Compound	Theory	Remark	Valence band offset (film relative to the substrate) [eV]	Conduction band offset (film relative to the substrate) [eV]
AlGaAs2 (100) (P-4m2) [zincblende (110)]/InGaAs2 (112) (P-4m2) [zincblende (110)] stack, fit 3	r2SCAN+rVV10 with HSE06 band edges	not checked against measurements	-0.42	0.77
P-3m1 CaMg2N2(0001) on C2/c Nb2O5(001)	r2SCAN+rVV10 with HSE06 band edges	-	2.71	1.91
Sr3SiO (100) (Pnma)/BN (110) (F-43m) stack	r2SCAN+rVV10 with HSE06 band edges	-	4.24	-0.87
ZnO (10-10) (P63mc)/As2Te3 (100) (C2/m) stack	r2SCAN+rVV10 with HSE06 band edges	-	-1.51	0.35
ZnSnAs2 (101) (I-42d)/ZnSnP2 (101) (I-42d) stack, fit 3	r2SCAN+rVV10 with dielectric-dependent hybrid r2SCAN band edges	not checked against measurements	0.44	-0.71
Cs2O (10-14) (R-3m)/CuAlO2 (01-12) (R-3m) stack	r2SCAN+rVV10 with HSE06 band edges	-	0.43	-0.80
ZnCN2 (100) (I-42d)/CdGeAs2 (110) (I-42d) stack	r2SCAN+rVV10 with HSE06 band edges	-	-1.97	2.50
Fd-3m MgRh2O4(111) on P-3m1 HfS2(0001)	r2SCAN+rVV10 with HSE06 band edges	-	0.39	1.66